Formula & Case & Method & Remark & Result \\
\hline
O vacancy in amorphous In–Ga–Zn–O with a cation ratio In:Ga:Zn of 4:1:1 & N = 174 atoms, sample 3 & HSE06 (relaxed in HSE06) + transition-state theory with r2SCAN prefactors & a learned potential made the glass; not checked against measurements & lg(D / cm² s⁻¹) at 100 °C for q = +2 -16.1; lg(D / cm² s⁻¹) at 200 °C for q = +2 -13.1; lg(D / cm² s⁻¹) at 300 °C for q = +2 -11.3; lg(D / cm² s⁻¹) at 400 °C for q = +2 -9.9 \\
Ti(cyclo[CCHCHCHCH])(N(CH3)2)3 adsorbed on Al-terminated γ-TiAl(110) & - & RPBE//rev-vdW-DF2 & the same calculation in rev-vdW-DF2 missed its lab check & ΔE$_{f}$ [Ti(s), CH$_{4}$(g), NH$_{3}$(g), H$_{2}$(g) reference] 12.78 eV \\
MoO(CH$_{3}$)Cl$_{3}$ adsorbate on Mo(111) & - & RPBE//rev-vdW-DF2 & the same calculation in rev-vdW-DF2 missed its lab check; some starts fell apart, so it may be short-lived & formation energy referenced to solid Mo and gas-phase CH$_{4}$, HCl, H$_{2}$O and H$_{2}$ -3.94 eV \\
Ag_5 cluster on a 1T-HfS$_{2}$ monolayer & lowest-energy structure found, unreacted with the surface & r2SCAN+rVV10 & this method missed its lab check & energy released per atom when isolated adatoms aggregate into the cluster (positive if exothermic) 0.46 eV; energy required to detach a single atom from the cluster onto the bare surface as an isolated adatom 0.55 eV; formation energy per metal atom (reference: bulk metal) 1.23 eV; binding energy per atom relative to free atoms (positive = bound) 1.94 eV; ΔE of fission into supported clusters of size 3 and 2 1.13 eV \\